First-principles data

We ran GFN1-xTB (tight binding) on monoclinic Zr₂S₃ (space group C2/m, #12) and found that its D(E) averaged from about 0.2 eV below to about 0.2 eV above E_F is 2.748 states/eV per atom. We ran rVV10 on monoclinic Rh₂I₅Br (space group Cm, #8) and found that its hole conductivity effective mass (directional harmonic mean) is 1.638 m_e.